Computed values

crystal & system & method & computed band gap (at the transition state) [eV] \\
\hline
polar orthorhombic (Pca21) HfO2 with Al on 6.25% of the cation sites and Nb on 6.25% of the cation sites & (001)-oriented film at -2% epitaxial strain, biaxial, one Hf28Al2Nb2O64 special quasirandom structure, uniform switching in which polar layers become spacers and vice versa & HSE06 on r2SCAN+rVV10 geometries & 4.7 \\